Calculated properties

r²SCAN gives Sr$_{4}$Zr$_{4}$O$_{11}$ (No. 38) an electron effective mass of 0.65 m0.

r²SCAN predicts that Pb4GeTe5 (I4) has an electron effective mass of 0.29 m0.

r²SCAN gives Cu$_{2}$HgSiSe$_{2}$Te$_{2}$ (No. 39) an electron effective mass of 0.08 m0.

M11-L predicts that CaSbO$_{3}$ (No. 12) has an electron effective mass of 0.48 m0.